Calculations on Ca3RhGa3 (space group C2/m) with linear response in r2SCAN yield an EPC constant λ (r2SCAN, SOC-corrected where applicable) of 0.47.
Calculations on TiVP (space group Pnma) with DFT-PBEsol yield an electrical resistivity of a square nanowire 8 nm wide at 300 K of 47.3 μΩ-cm.
Calculations on Mg2GeSiN4 (space group Pmn2_1) with r2SCAN+rVV10 yield a theoretical E_gap of 3.1 eV.
Calculations on Y6Ga2Al (space group Pnma) (wavelength: 555, thickness: 200) with DFT-r2SCAN yield a minimum principal-axis plasma energy ħω_p,min of 1.40 eV, an ω_p,mid/ω_p,max (principal values) of 1, a power reflection coefficient at 555 nm of 52 %, a negative of the ratio of the real to the imaginary part of the permittivity at 555 nm of 0.14, a L* value of 77.3 and an a* of 1.
With r2SCAN+rVV10, we obtain for MgAg5Hg2 (space group Pbam) a ΔH_f of -0.1 eV per atom.
With DFT-HSE06, we obtain for Sc2O2S (space group P6_3/mmc) a theoretical E_gap of 3.2 eV.
Calculations on Ti3SnN2 (space group P6_3/mmc) with Ziman's formula (on r2SCAN's electron-phonon coupling, with PBEsol's spin-orbit correction) yield a relative increase in electron-phonon resistivity with temperature at 300 K in r²SCAN (spin-orbit correction included, if any) of 0.435 % per K.
With r2SCAN+rVV10, we obtain for V2O3(SeO4)2 (space group C2/c) a magnetic moment of 0.0 μ_B/atom.
With DFT-PBEsol, we obtain for ScCoGe (space group Pnma) an average volume per atom of 15 A^3/atom.
Calculations on the (0001) surface of Sm3CuGeS7 (space group P63) with DFT-r2SCAN (remark: may be polar) yield a surface energy per unit area of 0.8 J m⁻².
Calculations on Hf3O3N2 (space group Cmcm) with r2SCAN+rVV10 yield a volumetric mass density of 9.16 g/cm^3, an energy above the convex hull of competing phases of 28 meV/atom and an energy of cohesion of 7.78 eV per atom.
Calculations on GdAuTe2 (space group P-42_1m) with r2SCAN+rVV10 yield an average volume per atom of 29 A^3/atom.
Calculations on BaSnGe3O9 (space group P-6c2) with r2SCANh yield a high-frequency dielectric constant ε_∞ of 2.93, a minimum optical phonon frequency at q = 0 of 55 1/cm and a highest zone-centre phonon wavenumber with the longitudinal-optical (LO) correction of 935 1/cm.
With DFT-r2SCAN, we obtain for TiNb2C3 (space group C2/m) a r2SCAN square-wire resistivity ρ (w = 8 nm, T = 300 K, any SOC correction included) of 34.1 μΩ-cm, a Drude relaxation time at 300 K (r2SCAN, with any spin-orbit correction) of 6.4 fs, a phonon-limited resistivity at 77 K from the Ziman formula (r2SCAN, including any spin-orbit correction) of 1.98 μΩ-cm, a ħω_p (r2SCAN, incl. any SOC correction) of 5.80 eV, a relative increase in electron-phonon resistivity with temperature at 300 K in r²SCAN (spin-orbit correction included, if any) of 0.446 % per K and a r2SCAN electrical resistivity anisotropy ratio (max/min, including any SOC correction) of 1.27.
With DFT-HSE06, we obtain for RbV(HPO3)2 (space group Cmc2_1) (remark: without scattering by spins) a 300 K lattice thermal conductivity (LTC) along a from the Peierls–Boltzmann equation using HSE06 of 2.55 W/m·K, a HSE06-BTE κ_l ∥ b at 300 K of 2.69 W/m·K, a c-axis lattice thermal conductivity at 300 K from the Boltzmann transport equation with HSE06 of 0.90 W/m·K, a Tr(κ_L)/3 of the isotope-pure crystal at 300 K from the phonon Boltzmann equation with HSE06 of 2.05 W/m·K and a BTE-calculated κ_latt in the direction of easiest heat flow at 300 K (DFT-HSE06) of 2.69 W/m·K.
Calculations on scheelite CaWO4 with r2SCANh yield a theoretical E_gap of 5.5 eV.
Calculations on a (0001)-oriented Sc3Rh4Hg surface (space group R-3m) with DFT-r2SCAN yield a surface energy per unit area of 1.6 J m⁻².
Calculations on a (118)-oriented Cu6ZnFe2Sn3S12 surface (space group I-4) with DFT-r2SCAN (remark: may be polar) yield a surface energy per unit area of 0.5 J m⁻².
Calculations on a (320)-oriented CdGaSbTe surface (space group Pca2_1) with r2SCAN+rVV10 yield a surface energy per unit area of 0.5 J m⁻².
With Boltzmann equation in PET-MAD, on a structure that the potential relaxed and DFT didn't, we obtain for BeTe (space group F-43m) (temperature: 300) a κ_C/(κ_P + κ_C) at 300 K (phonon BTE, ML potential) of 0.00 %, a relative contribution of four-phonon processes to the scattering of heat-carrying modes at 300 K, from the Boltzmann transport equation with a machine-learned potential of 14.0 %, a κ-weighted median phonon MFP (MLIP, BTE, 300 K) of 169.2 nm, a lattice thermal conductivity along the a axis at 300 K from the Boltzmann transport equation with a machine learning interatomic potential of 74.89 W/m·K, a κ_lat along the b axis at 300 K from the phonon Boltzmann equation with a machine-learned potential of 74.89 W/m·K and a lattice thermal conductivity along the c axis at 300 K (BTE, MLIP) of 74.89 W/m·K.
With perturbation theory (r2SCAN), we obtain for MgSnAsP (space group I2_12_12_1) an ε_∞ used in AMSET of 8.8.
With DFT-r2SCAN, we obtain for ZrNi4As2 (space group P4_2/mnm) a modulus of rigidity of 72 GPa and an elastic modulus (E) of 192 GPa.
With DFT-r2SCAN, we obtain for MgAl7 (space group Fm-3m) (wavelength: 555, thickness: 10) a b* of -1, a C*_ab of 2, a flat-surface solar absorptance of 12 %, a visible light transmission (VLT) at 10 nm film thickness of 6.9 %, a width of the photon-energy range with indefinite permittivity of 0.00 eV and a polarised reflectance contrast ΔR at 555 nm of 0 points.
With Boltzmann equation in r2SCAN+U, we obtain for LuWO4 (space group P2/c) a proportion of κ_lat due to intermode phonon tunnelling at 300 K (Boltzmann transport, r²SCAN+U) of 4.52 % and a mean relative phonon linewidth at 300 K (BTE, r2SCAN+U) of 2.08 %.
With DFT-r2SCAN, we obtain for MnOs (space group Pmma) a B_0 of 209 GPa.
Calculations on a (110)-oriented ZnAl2Si surface (space group P4/mmm) with r2SCAN+rVV10 yield a work function of 4.5 eV.
Calculations on GaAlAsP (space group R3m) (temperature: 600, bands: hse06, carriers: holes, doping: 19) with phonons at Γ and the response to a field (r2SCAN) yield a static permittivity entered in the AMSET transport calculation of 11.1 and an effective polar phonon energy of 47 meV.
With r2SCAN, with HSE06's ε∞, we obtain for NiGeO3 (space group R-3) a highest zone-centre phonon wavenumber with the longitudinal-optical (LO) correction of 729 1/cm.
Calculations on Hf3N (space group R-3c) with DFT-r2SCAN yield a spin polarization of the current (negative for minority spin) of 0.00 %, a lowest Drude plasma frequency in any crystal direction of 2.57 eV, a largest plasma energy ħω_p along any direction of 3.66 eV, a ρ × λ of 17.6 10⁻¹⁶ Ω m², a (ρλ)_min (best transport axis) of 12.5 10⁻¹⁶ Ω m² and a resistivity–mean free path product along the least favorable axis of 22.0 10⁻¹⁶ Ω m².
Calculations on Pt7Sb (space group Fm-3m) with rev-vdW-DF2 yield a volumetric mass density of 19.21 g/cm^3, an energy above the convex hull of competing phases of 17 meV/atom and a density of states at the Fermi level of 1.27 per eV per atom.
With DFT-r2SCAN, we obtain for Sr3CaMn2FeO10 (space group I4mm) a volumetric mass density of 5.30 g/cm^3, an energy above the convex hull of competing phases of 27 meV/atom, an energy of cohesion of 5.34 eV per atom and a density of states at the Fermi level of 0.07 per eV per atom.
With r2SCAN+rVV10, we obtain for a (100)-oriented Tl4As2S5 surface (space group Cm) a surface energy per unit area of 0.3 J m⁻².